Computed values

| Crystal | Case | Theory | Remark | A_iso(¹³C) [MHz] | b(¹³C) (where A∥ = a + 2b) [MHz] |
|---|---|---|---|---|---|
| 4H-silicon carbide | Oᵢ–Nᵢ pair, 4H polytype, charge 0, spin 1/2, about Cs symmetry, nucleus: C with 4 Si at 1.84 to 1.91 Å, 2.67 Å from the atom with the most spin, mean of 2 alike | r2SCAN on HSE06 geometries | this charge is never the stable one; in a test radical the isotropic part was over 25% off the all-electron value | 13.6 | 2.35 |